Computed values

Calculations on HfTiSe2Te2 in No. 164 with rev-vdW-DF2 yield an a of 3.720 Å, a c-axis lattice parameter of 12.63 Å, a theoretical density of 7.016 g/cc and an average nearest-neighbour interatomic distance of 2.727 Å.
With r²SCAN+D3(BJ), we obtain for Hf3Ti2S5Se5 in No. 8 (ε_biax = -1% in the (010) plane) an a of 13.55 Å, a b-axis length of 3.622 Å, a c-axis lattice parameter of 13.66 Å, a theoretical density of 5.879 g/cc, an average nearest-neighbour interatomic distance of 2.501 Å and a shortest bond length from Se to its first coordination sphere of 2.491 Å.
Calculations on TaCo5 in No. 65 (without spin polarization) with DFT-PBEsol yield an a of 3.540 Å, a b-axis length of 10.59 Å, a c-axis lattice parameter of 3.532 Å, a theoretical density of 11.93 g/cc and an average nearest-neighbour interatomic distance of 2.429 Å.
Calculations on CaCdCu4O6 in Pmm2 with DFT-r2SCAN yield an a of 4.032 Å, a b-axis length of 10.11 Å, a c-axis lattice parameter of 3.539 Å, a theoretical density of 5.786 g/cc, an average nearest-neighbour interatomic distance of 1.940 Å and a shortest bond length from O to its first coordination sphere of 1.867 Å.